Hf2Se3Te [P3m1]
functional: LDA
N(E) within ~0.2 eV of E_F: 0.183 states/eV per atom

Ag2As2S3Te3 [Cm], under biaxial strain of +1% in the (001) plane
functional: LAK
N(E) within ~0.2 eV of E_F: 0.334 states/eV per atom

PdCu3As2 [P-4m2]
functional: LDA
N(E) within ~0.2 eV of E_F: 0.344 states/eV per atom

Co5CuSn2 [Pmm2]
functional: LDA
N(E) within ~0.2 eV of E_F: 1.481 states/eV per atom
spin polarisation in the vicinity of the Fermi level: -62.34 %
maximum local spin moment: 1.043 μ_B